crystal, theory, remark, result
hexagonal ZnO (11-20)/cubic GaP (100) interface, r2SCAN+rVV10, this method missed its lab check, conduction offset (film less substrate) -1.36 eV
V(110) on BaO(110) (rock salt structure), r2SCAN+rVV10 with HSE06 band edges, -, electron barrier -0.27 eV